Calculated properties

Within DD-PBE0 on HSE06 geometries, Cu substituting for Y in bixbyite Y2O3 (+1 charge state, spin-1/2, at the Y site with 6 O neighbors at an average distance of 2.28 Å, near-C1 symmetry) is found to have a total copper spin population of 0.00 electrons, a total oxygen spin population of 1.03 electrons and a total yttrium spin population of -0.02 electrons.
Within HSE06 ΔSCF on r2SCAN geometries, amorphous indium gallium zinc oxide with an atomic ratio of In:Ga:Zn = 3:1:1 (undefected host, quenched structure no. 6) (remark: such values missed their lab check; a learned potential made the glass) is found to have a mean O 1s − In 3d core-level binding energy difference minus that of crystalline In2O3 of -0.02 eV, an offset of the mean oxygen 1s minus gallium 2p binding-energy difference from the crystalline beta-Ga2O3 value of -0.41 eV and a mean O 1s − Zn 2p core-level binding energy difference minus that of crystalline ZnO of -0.30 eV.
adsorbed H atom on H-precovered Ir(211), precoverage 9.1 × 10¹⁴ cm⁻² (A = 1.09 nm²) was studied in rev-vdW-DF2 (remark: this method missed its lab check on clean surfaces), where its formation energy relative to H2(g) equals -0.44 eV and its adsorption energy difference from the bare surface (positive if weaker) equals 0.33 eV.
Within HISS, Os substituting for Ga in GaP (spin state with total moment 1 μB for defect charge 0 and 2 μB for defect charge -1) (remark: the spin is unsure) is found to have a mass-weighted displacement ΔQ between charge states 0 and -1 of 2.14 amu^½ Å and a maximum atomic displacement between charge states 0 and -1 of 0.10 Å.
Within HSE06-D3(BJ)//r2SCAN+rVV10 with a CCSD(T) cluster correction, the etch step (*O)3SiF + HF(g) + H2O(g) → (*O)2SiF2 + *OH + H2O(g) (HF breaking the Si-O back bond, with H2O as the proton's relay) on α-cristobalite SiO2(101) with 4.9 NH2 per nm² (in-plane cell area of 1.63 nm²) (remark: not checked against measurements; a better way to the gas may need less; the surface is metastable, as it has a lower form) is found to have an energy required to desorb the volatile reaction product of 0.45 eV.
The band of the bend of OH bonded to three Hf (mixed with the antisymmetric Mo-O stretch of O bonded to Hf and Mo; motion of the slab's own bonds; the lower in wavenumber of 2 such; one mode per cell) at the reacting site after the step O-H* + O-MoO2Cl* → (O)2MoO2* + HCl (earlier: MoO2Cl2 binds at O-H and loses Cl as HCl) on hydroxylated monoclinic HfO2(-111) with terminal and bridging OH densities of 2.3 and 2.3 nm⁻² respectively (simulation cell of 1.3 nm²) was studied in GGA-PBEsol (remark: such values missed their lab check in r2SCAN+rVV10; other bonds also changed, which the equation doesn't show; the product may have lower forms; less sure, as it couples to atoms that were held), where its harmonic vibrational wavenumber ν̃ equals 641 cm⁻¹.
wurtzite ZnO with Li on 4.17% of the cation sites and compensating vacancies on 2.08% of the O sites (stress-free, one quasi-random Zn46Li2O47 cell, uniform polarization reversal through the layered hexagonal structure) was studied in r2SCAN+rVV10 (remark: not checked against measurements), where its activation barrier for ferroelectric switching equals 86.7 meV per formula unit, its reaction energy of polarization switching, E_final − E_initial, without dopant rearrangement equals 0.2 meV per formula unit and its switched charge density along c divided by two (Ps) equals 82.6 μC/cm2.
An ordered monolayer of the alkyne C8H6 (R-C≡CH → RCC* + ½ H2, R = phenyl) on bare Au(111) surface (molecules packed at 4.58 per nm², 2 to a cell) was studied in rev-vdW-DF2 (remark: this kind of calculation missed its lab check; without the herringbone reconstruction), where its molecular layer thickness, taken as the vertical distance from the uncoated surface's top atom to the layer's top atom, H not counted equals 6.6 Å.
Within r²SCAN, Fe at the coincidence interface of Mo(001) with TiN(001) (substituting on the most compressed Mo site, one solute atom per 0.79 nm², matched at 8:9 surface cells, rotated by 45°, TiN strained by -0.7% and -0.7%) (remark: not checked against measurements; an idealized interface, with no sites tried inside the TiN) is found to have a segregation energy relative to a substitutional site in bulk Mo (negative = favorable segregation) of -0.59 eV.
Within harmonic transition-state theory on RPBE//rev-vdW-DF2, the reaction CoCp2* → Co(cyclo[CCHCHCHCH])(Cp)* + H* on Co/Si-terminated CoSi(100) precovered with 5.1 CH3 per nm² (1.56 nm² cell) (remark: may be too fast, as any rise to the separated fragments isn't counted; the reactant is unbound in this method, so this means little) is found to have a log10 of the forward rate constant in s⁻¹ at 200 °C of 10.8, a log10 of the forward rate constant in s⁻¹ at 300 °C of 11.2 and a log10 of the forward rate constant in s⁻¹ at 400 °C of 11.5.
Within r²SCAN, an O atom (bonded to 1 In and 3 Zn; 2.63 Å from the defect) at two interstitial H from a split H2 (charge 0; as one H on metal and a hydroxyl; the metals nearest to either H are Zn at 1.6 Å, Zn at 2.3 Å, Zn at 2.4 Å, Zn at 2.4 Å and Zn at 2.6 Å) in amorphous In-Zn-O with In:Zn = 1:3 (remark: not checked against measurements; a learned potential made the glass; with the core hole its sign may differ) is found to have an initial-state ΔBE(O 1s) vs. the O mean in the defect-free film of -0.15 eV and a ΔEB(O 1s, initial state) with respect to the same site in the defect-free cell of -0.39 eV.
Within rev-vdW-DF2, *BF3 → *BF2 + *F over Rh(100) is found to have a F–B distance in the transition state, breaking bond of 2.07 Å, a ν_imag of the transition state (magnitude, slab frozen) of 221 cm⁻¹, a Q_ads^TS (Bader, net) of -0.53 e and a ZPE correction to Ea,fwd of -0.07 eV.
Within rev-vdW-DF2, N2 adsorbed on Ru(0001) precovered with 2.9 CH2CHCH2 per nm² (1.02 nm² cell) (remark: this method missed its lab check on clean surfaces) is found to have a ΔE_ads (negative for stable adsorption) of -0.77 eV and an adsorption energy difference from the bare surface (positive if weaker) of -0.03 eV.
a-Ru35Ti65 (generated by the melt-quench method, ionic motion neglected) was studied in PBEsol + Kubo-Greenwood (remark: the same calculation in r2SCAN missed its lab check on glasses; one sample is partly crystalline; a learned potential made the glass), where its residual resistivity equals 143 μΩ cm.
Within r2SCAN+rVV10 on rev-vdW-DF2 geometries, an ordered monolayer of the carboxylic acid C3H6O2 (R-COOH → RCOO* + ½ H2, R = ethyl) on bare Al(111) surface (molecules packed at 4.84 per nm², 1 to a cell) (remark: not checked against measurements) is found to have a work function Φ of the uncoated substrate of 4.20 eV.
The band of the symmetric N-H stretch of weakly hydrogen-bonded NH2 bonded to Si (one mode per cell) at the reacting site after the step N-H* + RuCp2 → N-Ru(C5H5)* + CpH on β-Si3N4(0001) with 6.0 NH2 and 6.0 NH per nm² (1.5 nm² cell) was studied in HSE06-D3(BJ) (remark: not checked against measurements; the product may have lower forms), where its surface-normal component of the infrared intensity per cell equals 19 km/mol.